## Ta<sub>7</sub>BiO<sub>19</sub> (P-6c2)
r2SCAN+rVV10 results
shear modulus of elasticity: 50 GPa
Young's modulus E: 138 GPa

## ReCrGdB<sub>6</sub> (Imm2)
r2SCAN results
shear modulus of elasticity: 180 GPa
Young's modulus E: 435 GPa

## LiLuSi (P-62m)
r2SCAN results
shear modulus of elasticity: 57 GPa
Young's modulus E: 134 GPa

## Sr2Rh3CuP4 (P-4m2)
r2SCAN results
shear modulus of elasticity: 34 GPa
Young's modulus E: 90 GPa

## W<sub>6</sub>VBC<sub>2</sub> (Cmc2<sub>1</sub>)
r2SCAN results
shear modulus of elasticity: 132 GPa
Young's modulus E: 350 GPa

## MgP<sub>2</sub>N<sub>4</sub> (I-4)
r2SCAN results
shear modulus of elasticity: 95 GPa
Young's modulus E: 237 GPa

## Hf<sub>2</sub>NiN<sub>2</sub> (I4/mmm)
r2SCAN results
shear modulus of elasticity: 151.7 GPa
Young's modulus E: 381 GPa

## HgIr<sub>2</sub>Ca<sub>2</sub> (Immm)
r2SCAN results
shear modulus of elasticity: 34 GPa
Young's modulus E: 90 GPa

## ZnPt<sub>7</sub>Si (Amm2)
r2SCAN results
shear modulus of elasticity: 75 GPa
Young's modulus E: 205 GPa

## ScF3 (P-3m1)
r2SCAN results
shear modulus of elasticity: 49 GPa
Young's modulus E: 128 GPa

## CuSc<sub>2</sub>Si<sub>2</sub> (P4/mbm)
r2SCAN results
shear modulus of elasticity: 76 GPa
Young's modulus E: 186 GPa

## OsNi<sub>2</sub>Re (Pmmn)
r2SCAN results
shear modulus of elasticity: 114 GPa
Young's modulus E: 305 GPa